DFT results

* rhombohedral Ba1 F6 Se1 (space group R-3m), (11-20) surface plane, terminated by 2 F, with BaSeF2 beneath: r²SCAN unoccupied surface-state depth (Ec − Ess) 0.19 eV, mean in-plane tensile surface stress -0.2 N/m
* orthorhombic In1 O3 Rh1 (space group Pnma), (100) surface plane, terminated by 2 O, with InO beneath: r²SCAN unoccupied surface-state depth (Ec − Ess) 0.48 eV, mean in-plane tensile surface stress 2.2 N/m
* AgZnNiF6 (space group C2/c), (10-2) surface, ending in F over 2 F, F, AgZnNi and 2 F: r²SCAN+U unoccupied surface-state depth (Ec − Ess) 0.50 eV, mean in-plane tensile surface stress 0.5 N/m
* orthorhombic Ba1 F2 Fe2 O7 P2 (space group Pmmn), (010) surface plane, terminated by half a layer of Fe, with O beneath: r²SCAN+U unoccupied surface-state depth (Ec − Ess) 0.51 eV, mean in-plane tensile surface stress -0.6 N/m
* orthorhombic Mg1 O3 V1 (space group Cmcm), (111) surface plane, O-terminated, with O and MgV beneath: r²SCAN unoccupied surface-state depth (Ec − Ess) 0.44 eV, mean in-plane tensile surface stress 1.2 N/m
* tetragonal O3 W1 (space group P-421m), (100) surface plane, terminated by half a layer of O, with half a layer of O and W beneath: r²SCAN unoccupied surface-state depth (Ec − Ess) 0.12 eV, mean in-plane tensile surface stress 3.7 N/m
* hexagonal Ca5 H1 P3 (space group P63/mcm), (10-11) surface plane, terminated by half a layer of Ca2H, with P beneath: r²SCAN unoccupied surface-state depth (Ec − Ess) 0.12 eV, mean in-plane tensile surface stress 0.1 N/m
* monoclinic MnSb2S4, (10-2) surface plane, Sb-terminated, with S, S, S and S beneath: r²SCAN+rVV10 unoccupied surface-state depth (Ec − Ess) 0.80 eV, mean in-plane tensile surface stress 0.4 N/m